Computed values

With r²SCAN, we obtain for a Zn atom (with a share of the trapped electrons; neighbours O at 1.96, 2.02 and 2.09 Å; nearest metal Zn at 2.55 Å; 1.59 Å from the defect) at an O vacancy (charge 0; the missing O was bonded to 1 Ga and 3 Zn; nearest metals Zn at 1.5 Å, Zn at 1.6 Å, Zn at 1.6 Å, Ga at 2.7 Å and In at 3.5 Å) in amorphous indium gallium zinc oxide with an atomic ratio of In:Ga:Zn = 1:2:1 (remark: such values missed their lab check; a learned potential made the glass) a nuclear quadrupole coupling constant C_Q of ⁶⁷Zn of 19.1 MHz and an electric-field-gradient (EFG) asymmetry η of 0.27.
With r²SCAN, we obtain for an extra F atom in amorphous WSi2 (in one cell, at the most stable site, with nearby atoms Si 1.64, Si 2.47, Si 2.76 Å away, without zero-point energy) (remark: not checked against measurements; a most stable site has a host atom moved to another place, and a lower one may have been missed; a learned potential made the glass) an absorption energy per atom at the most stable site relative to F₂ gas of -2.92 eV.
With transition-state theory on r2SCAN+rVV10, we obtain for the reaction Hf(NEtMe)4 → C12H31HfN4* + H* (by C-H scission; Hf(NEtMe)4 = tetrakis(ethylmethylamido)hafnium) at a full inhibitor layer of 3-hexyne (bound by hexyne → C6H9* + ½ H2; 3.2 per nm²) on bare Ru(0001) (1.57 nm² cell, gas at 10 Pa) (remark: not checked against measurements; assumes that the H is carried off; with estimated vibrations) a log10(r_net / s⁻¹) per site at 150 °C, competing reactions neglected of -18.8, a log10(r_net / s⁻¹) per site at 250 °C, competing reactions neglected of -16.5 and a log10(r_net / s⁻¹) per site at 350 °C, competing reactions neglected of -14.9.
Calculations on C on O's site next to Cl on O's site in β-Ga2O3 (C2/m) (in its lowest form at each charge) with HSE06 (remark: its two charges lie on unlike sites or axes; not checked against measurements) yield a (-/+) transition level above the valence band of 3.22 eV, a pressure coefficient of the (+1/-1) charge transition level with respect to the valence band edge of 14 meV/GPa and a d(E_C − E_T)/dp, +1/-1 level of 32 meV/GPa.
With HSE06 (relaxed in HSE06), we obtain for substitutional N on the O site in amorphous In-Zn-O (In:Zn = 1:3) (at an O site originally bonded to Zn at 1.95 Å, Zn at 1.98 Å, Zn at 2.01 Å, In at 2.22 Å) (remark: a learned potential made the glass; not checked against measurements, and a related check on crystals missed; one site in one model) an effective electron–electron correlation energy U of -0.15 eV.
Calculations on gaseous Hf(OtBu)3 (name: tris(tert-butoxo)hafnium) with ωB97M-V//ωB97X-D3(BJ) yield a contribution of hafnium 5d atomic orbitals to the molecular orbital that loses an electron on vertical ionization of 53 %, a contribution of hafnium 6s atomic orbitals to the molecular orbital that loses an electron on vertical ionization of 41 %, a fraction of the vertically ionized orbital outside the occupied free-atom shells of 5 % and a r.m.s. radius of the orbital that loses an electron on vertical ionisation of 1.7 Å.
With r²SCAN, we obtain for an O atom (bonded to 1 In, 1 Ga and 1 Zn; 3.01 Å from the defect) at an O vacancy holding two H (charge 0; as two H on metals; the missing O was bonded to 1 In and 2 Zn; nearest metals Zn at 2.2 Å, In at 2.2 Å, Zn at 2.4 Å, In at 2.9 Å and Zn at 3.2 Å) in amorphous indium gallium zinc oxide with an atomic ratio of In:Ga:Zn = 2:1:3 (remark: not checked against measurements; a learned potential made the glass; with the core hole its sign may differ) an O 1s binding energy shift in the initial-state approximation, relative to the O mean in the pristine film of -0.18 eV and an initial-state O 1s core-level binding energy shift relative to the same atom in the defect-free structure of 0.05 eV.
With RPBE on r2SCAN+rVV10 geometries, we obtain for a single Hf atom on unsupported monolayer hexagonal BN with a six-atom ring hole passivated by 6 H, one per rim atom (remark: not checked against measurements; a trap on the path costs more to leave; assumes that the spin changes freely) an activation energy for penetration of the sheet from the site where it lands of 0.30 eV.
Calculations on the gas-phase ion-pair formation e⁻ + YCp → Y⁺ + Cp⁻ + e⁻ with r2SCAN-D4//ωB97X-D3(BJ) (remark: not checked against measurements; a ground state's spin is unsure) yield a thermochemical threshold at 0 K of 8.16 eV.
Calculations on the N PKA in Si₃N₄ (β-Si3N4 structure, off the threefold axes, bonded to 3 Si, 182-atom cell at 0 K, kicked about 3° off [10-10], 74° from pointing at a bonded neighbour, on a line that passes 0.2 Å from the N atom 4.2 Å ahead, one trajectory after a recoil of 20.6 eV) with r2SCAN molecular dynamics yield a primary knock-on atom (PKA) kinetic energy E_k at a simulation time of 27.27 fs of 1.07 eV, a primary knock-on atom (PKA) kinetic energy E_k at a simulation time of 40.74 fs of 1.69 eV, a primary knock-on atom (PKA) kinetic energy E_k at a simulation time of 58.43 fs of 0.68 eV, a primary knock-on atom (PKA) kinetic energy E_k at a simulation time of 88.77 fs of 0.18 eV, a primary knock-on atom (PKA) kinetic energy E_k at a simulation time of 130.16 fs of 0.22 eV and a primary knock-on atom (PKA) kinetic energy E_k at a simulation time of 196.63 fs of 0.07 eV.
With r2SCAN+rVV10, we obtain for free-standing ZrO₂(111) (cubic P4̄3m parent phase, thickness of 5 cation layers) (with 2 H2O taken up on each face per 45 Å² cell) (remark: not checked against measurements; the film left that phase as it relaxed, and what it became depends on the search; sensitive to the arrangement of H) an average bond length of 3-fold coordinated O at the surface with the lower vacuum level of 2.16 Å, an avg. O Bader charge (bound to 3 cations, lower-E_vac face) of -1.33 e, an average bond length of 4-fold coordinated O at the surface with the lower vacuum level of 2.25 Å, an avg. O Bader charge (bound to 4 cations, lower-E_vac face) of -1.35 e, an average bond length of OH bonded to 1 cation on the surface with the lower vacuum level of 2.05 Å and an average Bader charge q(OH) at sites with 1 nearest-neighbour cation on the face of lower vacuum level of -0.67 e.
With r²SCAN, we obtain for the Σ53 (6-41)[11-2] symmetric tilt grain boundary in fcc Al (remark: not checked against measurements) a work of separation W_sep to relaxed, clean crystal surfaces of 1.64 J/m2 and a work of separation of the perfect crystal along the grain boundary planes of 2.26 J/m2.
Calculations on the gas-phase dissociative ionization e⁻ + PCl2(OSiMe3) → PCl2⁺ + OSiMe3 + 2 e⁻ with ωB97M-V//ωB97X-D3(BJ) (remark: not checked against measurements) yield a thermochemical threshold at 0 K of 12.96 eV.
With rev-vdW-DF2, we obtain for an ordered monolayer of the phosphonic acid C12H27O3P (R-PO(OH)2 → RPO3* + H2, R = dodecyl) on bare Co(0001) (4.76 molecules per nm², 1 per cell) a no. of gauche bonds in tails of 0 per cell, a mean number of adsorbate–substrate bonds of 6 per molecule and a mean O_ads–Co_surf bond length of 2.10 Å.
Calculations on In-doped 3C-SiC (F-43m) with 6.25% of the C sites substituted (3.0×10²¹ cm⁻³) (periodic array of neutral dopants, at the undoped r2SCAN lattice, no spin-orbit coupling) with HSE06 on r2SCAN geometries (remark: not checked against measurements; the valence band edge is ill-defined) yield a theoretical mean energy of the In p level in the gap (above the valence band edge) of 1.56 eV, a theoretical bottom of the In p level in the gap (above the valence band edge) of 1.52 eV, a theoretical top of the In p level in the gap (above the valence band edge) of 1.59 eV, an in-gap In p-level filling of 100 % and a share on In of the In p level in the gap of 31 %.
Calculations on the gas-phase reaction Hf(CH3)2Cp2 → Hf(cyclo[CCHCHCHCH])(CH3)Cp + CH4 with PBE0-D3(BJ) (remark: not checked against measurements) yield a reaction enthalpy at 298 K of 224.3 kJ mol⁻¹ and a ΔrS at 298 K, 1 bar of 152 J/(mol K).
With transition-state theory on r2SCAN+rVV10, we obtain for the reaction [C5H7O2]* + Ru(EtCp)2 → EtCp* + [C5H7O2]Ru(EtCp)* (Ru(EtCp)2 = bis(ethylcyclopentadienyl)ruthenium) at a full inhibitor layer of acetylacetone (enol) (bound by Hacac + OH* → C5H7O2* + H2O; 3.3 per nm²) on amorphous HfO₂ surface bearing 6.7 OH groups per nm² (1.19 nm² cell, gas at 10 Pa) (remark: not checked against measurements; crowded by its periodic images; from a constrained structure, not a true saddle; one patch of a glass that a learned potential made; with estimated vibrations) a log10 of the attempt frequency for reaction from the adsorbed state in s⁻¹ at 250 °C of 12.5 and a lg(k/s⁻¹) for the reaction starting from the adsorbed state, 250 °C of -31.5.
Calculations on polar orthorhombic (Pca21) ZrO2 with Y on 6.25% of the cation sites and Nb on 6.25% of the cation sites ((001) film at 0% biaxial strain, one quasi-random Zr28Y2Nb2O64 cell, uniform polarization reversal through the tetragonal structure) with r2SCAN+rVV10 yield an average volume per cation in the transition-state structure of 34.14 Å3 and a theoretical band gap (at the transition state) of 3.77 eV.
Calculations on Au_Ti substitutional defect in amorphous Ti₄₂Si₈N₅₀ (mean over sites) with RPBE on r2SCAN geometries (remark: not checked against measurements; a learned potential made the glass) yield an energy of substitution with Au and Ti chemical potentials taken from the bulk elements of 3.58 eV.
Calculations on the F-vacancy pair (Fᵢ–Va_Si) in diamond cubic Si (Fd3̄m, cubic) (charge +1, Cs symmetry, local vibrational mode: the only one, mainly a stretch of Si-F) with r²SCAN (remark: the structure may be metastable in r2SCAN) yield a harmonic vibrational wavenumber of 713 cm^-1, a harmonic frequency calculated in the 64-atom host supercell with one k-point of 704 cm^-1 and a harmonic wavenumber for ²⁸Si → ³⁰Si substitution at a site 1.65 Å from the F atom of the defect of 703 cm^-1.
Calculations on rock salt Al0.67Sc0.33N with Ge on 18.8% of the cation sites and compensating vacancies on 6.25% of the cation sites (stress-free, one quasi-random Al20Sc16Ge9N48 cell) with LDA (remark: the same calculation in r2SCAN+rVV10 missed its lab check) yield an energy above the wurtzite phase of 48.9 meV per formula unit.
Calculations on dissolved Ag in NiAl (Pm-3m) (rich limits set by the pure elements or spontaneous vacancies, ignoring other compounds) with RPBE on r2SCAN geometries (remark: the same calculation in r2SCAN missed its lab check; this route is in doubt) yield an equilibrium activation energy Q for diffusion via Ni vacancies in the Ni-rich limit, measured from its lowest-energy site of 4.57 eV and an equilibrium activation energy for diffusion by the Ni vacancy mechanism, relative to its most stable site (Al-rich limit) of 2.32 eV.
Calculations on a Zn atom (bonded to 4 O; 3.94 Å from the defect) at an O vacancy (charge +2; the missing O was bonded to 1 Ga and 2 Zn; nearest metals Zn at 2.2 Å, Ga at 2.5 Å, Zn at 2.8 Å, Ga at 3.1 Å and Ga at 3.5 Å) in amorphous InGaZnO₄ (a-InGaZnO₄) with LAK on r2SCAN geometries (remark: such values missed their lab check; a learned potential made the glass) yield a nuclear quadrupole coupling constant C_Q of ⁶⁷Zn of 32.5 MHz.
With ωB97X-D3(BJ), we obtain for gaseous LuO (name: lutetium monoxide) a ZPVE of 0.054 eV and a harmonic vibrational wavenumber of 879 cm^-1.